Compound, Symmetry, Method, Remark, Result
W2IrRh, Cmmm, PBEsol, -, DOS near EF (about ±0.2 eV) 0.481 states/eV per atom; average Fermi velocity 6.763 10⁵ m/s; modulus of rigidity (Hill average) 189.7 GPa; VRH Young's modulus 481.2 GPa; isotropic Poisson ratio (VRH) 0.268; vL (polycrystal) 5.640 km s⁻¹
Ca₂Pd₂Si, Immm, rev-vdW-DF2, doubtful, DOS near EF (about ±0.2 eV) 0.493 states/eV per atom